r²SCAN predicts that C$_{12}$H$_{12}$O$_{7}$ [P$\bar{1}$, No. 2] has a band gap E$_{g}$ neglecting spin-orbit coupling (r2SCAN) of 3.34 eV.

r²SCAN gives RbAg$_{2}$PS$_{4}$ [I$\bar{4}$2m, No. 121] a band gap E$_{g}$ neglecting spin-orbit coupling (r2SCAN) of 1.59 eV.